Calculations on O on Ta's site in SnTa2O6 in C2/c with the study of a defect (r2SCAN, against HSE06's band edges, with one trapped carrier's self-interaction removed) yield a defect formation energy E_f (E_F at midgap, most favorable chemical potentials) of 7.99 eV and a mid-gap defect formation energy minimised over sites and allowed chemical potentials of 7.99 eV.
Calculations on Co3In2 in No. 166 with r²SCAN yield a mean atomic volume of 15.4 Å³/atom.
With r²SCAN, we obtain for a (001) slab of Y3Si4 in No. 71 a surface energy γ of 1.14 J/m^2.
Calculations on Sr2PtGa in No. 160 with r2SCAN+rVV10 yield a shear modulus G of 8 GPa and an elastic modulus of 21 GPa.
With r2SCAN+rVV10, we obtain for a (01-11) slab of Ge2P2Se5 in No. 164 (remark: perhaps lowered by a distortion) a surface energy γ of 0.23 J/m^2.
With r2SCAN+rVV10, we obtain for AuBiSb in No. 5 a B_0 of 56 GPa.
Calculations on AgGaO2 in No. 33 (start: r²SCAN, carriers: electrons) with G₀W₀@r2SCAN, with spin-orbit coupling where it matters, averaged at 300 K, over all directions yield a mean G₀W₀ electron effective mass of 0.26 mₑ.
With r²SCAN, we obtain for CeAu4Zn2 in I4/mmm (remark: the magnetic order is undecided) a maximum on-site magnetic moment of 0.94 μB, a spontaneous magnetization of 0.00 T, an abs(P(E_F)) of 0.00 % and an energy change from FM to the most stable non-FM ordering of -1 meV per magnetic atom.
Calculations on Hf4CN in No. 109 (temperature: 1600) with PET-MAD, by classical dynamics at 300 K yield an α_L(300 K) from MD with a universal MLIP of 7.2 10⁻⁶/K.
Calculations on a (40-1) slab of NaAu2Sb2 in No. 12 with r2SCAN+rVV10 yield a surface energy γ of 0.48 J/m^2.
With r²SCAN, we obtain for Ti2VPd in No. 123 a mean formation energy of a set of vacancies of 2.04 eV.
Calculations on La4Ge7 in No. 20 with r²SCAN yield a mean atomic volume of 24.5 Å³/atom.
Calculations on TaZn2Al in No. 123 with r²SCAN yield a formation energy per atom of -0.21 eV per atom.
Calculations on Pb3SiO8 in No. 154 with r²SCAN yield a mean atomic volume of 12.5 Å³/atom.
With r²SCAN, we obtain for Ag2FeSnSe4 in No. 31 a formation energy per atom of -0.31 eV per atom. In the lab, Ag2FeSnSe4 (phase not stated) shows a formation enthalpy of -252.4 kJ/mol (298 K, EMF of galvanic cells).
With r²SCAN, we obtain for TiNbFe4 in P-3m1 a shear modulus G of 91 GPa and an elastic modulus of 228 GPa.